Simulation summary

r2SCAN+rVV10 run on Mo_1 on Au(111) finished: minimum adatom–Au distance in the ground-state adsorption geometry = 2.72 Å, had at the global-minimum site (zero at the clean surface's outermost atom) = 2.06 Å, Bader charge at the preferred adsorption site = 0.69 e, size of the adatom's Hirshfeld spin moment at its lowest-energy binding site = 4.19 μB, relative energy of the hcp site with respect to the fcc site = 0.035 eV
r2SCAN+rVV10 run on lone Au adatom on a single pseudomorphic Au layer supported on W(110) (remark: the added element's arrangement is assumed) finished: minimum adatom–Au distance in the ground-state adsorption geometry = 2.68 Å, had at the global-minimum site (zero at the clean surface's outermost atom) = 2.01 Å, Bader charge at the preferred adsorption site = -0.14 e, size of the adatom's Hirshfeld spin moment at its lowest-energy binding site = 0.00 μB
r2SCAN+rVV10 run on individual Ru adatom on a one-atom-thick Au overlayer lattice-matched to its Ru(0001) substrate (remark: the added element's arrangement is assumed) finished: distance to the closest Au atom at the transition state for the easiest surface hop = 2.65 Å, height above the topmost atom of the clean surface at the saddle point of the lowest-barrier hop = 2.14 Å, QTAIM (Bader) charge at the saddle point of the lowest-barrier hop = 0.42 e, adatom local spin magnetic moment, magnitude, by Hirshfeld analysis at the saddle of the minimum-barrier hop = 2.93 μB